Calculated properties

Crystal  Space group  Theory  Result  experimental value
VMo2O6  P42/mnm  harmonic phonons in HSE06 (with PBEsol+U's Born charges)  HSE06 mean phonon frequency ⟨ω⟩ 392 1/cm; ZPE (HSE06) 72.8 meV atom⁻¹; lowest phonon frequency at cell-doubling wavevectors (HSE06, negative if imaginary) 67 1/cm; highest phonon wavenumber from the HSE06 hybrid functional 873 1/cm; one-dimensional root-mean-square displacement of oxygen at 0 K (HSE06) 0.0531 Å; HSE06 mean force constant of O 228 N/m  -
CsNO3  Pmmn  rev-vdW-DF2  total magnetic moment per atom 0.0 μB per atom  -
La3GaSe6  Cmc21  r2SCAN  shear modulus 21 GPa; Young's modulus (Y) 55 GPa  -
monoclinic AsFeO4  P2_1/c  HSE06  theoretical E_gap 4.2 eV  -
cubic HfO2  -  HSE06  theoretical E_gap 5.4 eV  HfO2 (phase not stated): band gap = 6.0 eV (gate oxide)
BaGe7N10  Pc  PBEsol  static dielectric constant 19  -
FeMn3  Pmmm  r2SCAN+rVV10  largest atom-resolved magnetic moment 3.58 μ_B; μ0M 1.23 T; abs(P(EF)) 43 %  -
HfN2Y  R-3m  r2SCAN  ΔHf -2.0 eV/atom  -
chalcopyrite BeSiAs2  I-42d  Boltzmann equation in r2SCAN+rVV10  fraction of the phonon thermal conductivity carried by interband tunneling at 300 K (r2SCAN BTE) 0.33 %; highest-to-lowest directional ratio of lattice thermal conductivity κl at 300 K obtained by solving the BTE with r2SCAN force constants 1.02; lattice thermal conductivity along the least conductive direction at 300 K (BTE, r2SCAN) 126.35 W/(m·K); ⟨Γ/ω⟩ (phonon BTE, r2SCAN, 300 K) 0.20 %; direction-averaged lattice thermal conductivity κL at 300 K from dispersion-corrected r2SCAN 127.2 W/(m·K)  -
KInCr2O8  C2/m  r2SCAN  crystal density 3.31 g/cm^3; energy above the convex hull of competing phases -49 meV atom⁻¹; cohesive energy Ec 4.68 eV/atom  -
Ta2GaC MAX phase  P63/mmc  r2SCAN  current spin polarisation (positive for majority spin) 0.00 %; smallest principal value of the plasma frequency tensor 2.81 eV; max. eigenvalue of the ωp tensor 5.76 eV; ρλ 13.0 10⁻¹⁶ Ω m²; best-axis resistivity scaling figure of merit ρ0 × λ 9.9 10⁻¹⁶ Ω m²; highest ρλ among the transport axes 34.1 10⁻¹⁶ Ω m²  -
F5K2Mo  C2/c  r2SCAN+U  largest atom-resolved magnetic moment 1.73 μ_B; μ0M 0.00 T; E(lowest non-FM order) − E(FM) -2 meV per magnetic atom  -